Computed values

At the r2SCAN level, S replacing Si in hexagonal chromium disilicide (1 in 18) shows an a of 4.381 angstrom, a lattice constant c of 6.339 angstrom, an average distance from the dopant site to its 10 nearest neighbors of 2.524 angstrom and a change in average atomic volume of 0.986 %. According to r2SCAN, La2Rh4ZnGa3 (P-4m2) has an a of 4.321 angstrom and a lattice constant c of 10.04 angstrom. At the PBEsol level, Sc replacing Co in D019 MoCo3 (1 in 18) shows an a of 5.094 angstrom, a lattice constant c of 4.083 angstrom, an average distance from the dopant site to its 12 nearest neighbors of 2.607 angstrom and a change in average atomic volume of 3.263 %. According to r2SCAN, Se replacing Br (site 1 of 2) in Sc7CoBr12 (R-3, #148) (8.33% Se) has an a of 13.92 angstrom, a lattice constant c of 9.605 angstrom, an average distance from the dopant site to its 3 nearest neighbors of 2.648 angstrom and a change in average atomic volume of -1.108 %. According to r2SCAN, TiMoPd (P4/nmm, #129) has an a of 3.166 angstrom, a lattice constant c of 9.255 angstrom, a mass density of 8.957 g cm⁻³, an average nearest-neighbor distance ⟨dNN⟩ of 2.632 angstrom and an average distance d_avg from Ti to the 14 nearest atoms of 2.895 angstrom. At the PBEsol level, a (110) film of CoFe (about 8 Å thick) shows an a of 2.797 angstrom, a cell parameter along the b axis of 3.956 angstrom, an average nearest-neighbor distance ⟨dNN⟩ of 2.378 angstrom and a distance between the outermost atomic planes of 5.992 angstrom. According to r2SCAN, P substituting for As (next to 2 As and 8 V) in V5As3 (C2/c) (1 in 12) has an a of 10.58 angstrom, a cell parameter along the b axis of 9.403 angstrom, a lattice constant c of 4.850 angstrom, an average distance from the dopant site to its 10 nearest neighbors of 2.478 angstrom and a change in average atomic volume of -1.110 %. According to r2SCAN, S replacing O in KBa2BiO (P2/m, #10) (1 in 6) has an a of 5.377 angstrom, a cell parameter along the b axis of 5.544 angstrom, a lattice constant c of 5.535 angstrom, an average distance from the dopant site to its 6 nearest neighbors of 2.949 angstrom and a change in average atomic volume of 4.755 %.